Calculated properties

compound	system	theory	remark	result
H-terminated Si(001)-(2×1)	band of the Si-H stretch of SiH2 bonded to two Si (the lower in wavenumber of 2 such; one mode per cell) at the reacting site before the step H* + H* → H2(g) (with one atom from each of two neighbouring top atoms that aren't dimerised (SiH-H and GeH-H); each site atom also has an outer H), supercell cross-section 2.4 nm²	GGA-PBEsol	-	ν̃_harm 2082 cm-1
amorphous SiO$_{2}$ with a surface OH density of 4.1 nm⁻²	band of the symmetric C-H stretch of CH2 bonded to C and N (one mode per cell) at the reacting site after the step O-H* + O-Hf(NEtMe)3* → (O)2Hf(NEtMe)2* + HNEtMe (earlier: Hf(NEtMe)4 binds at O-H and loses NEtMe as HNEtMe), supercell cross-section 1.5 nm²	r²SCAN+rVV10	such values missed their lab check in r2SCAN+rVV10; one small patch, and a learned potential made the glass; the product may have lower forms	ν̃_harm 2966 cm-1; anharmonic wavenumber estimated from a Morse potential 2834 cm-1; harmonic wavenumber ν̃ of the deuterated analogue (D instead of H) 2159 cm-1